Simulation summary

With r2SCAN+U, we obtain for BaCoOsO<sub>6</sub> [No. 149] an average QTAIM atomic volume of Ba of 25.3 Å3, an average QTAIM atomic volume of Co of 7.1 Å3, an average QTAIM atomic volume of Os of 9.7 Å3 and an average QTAIM atomic volume of O of 14.1 Å3.

Calculations on MgTiPt2Bi2 [I-42d] with DFT-r2SCAN yield a Ti 3d projected DOS at the Fermi level (states/eV per Ti atom) of 0.14, a Pt 5d projected DOS at the Fermi level (states/eV per Pt atom) of 0.007, a Bi 6s projected DOS at the Fermi level (states/eV per Bi atom) of 0.003 and a Bi 6p projected DOS at the Fermi level (states/eV per Bi atom) of 0.011.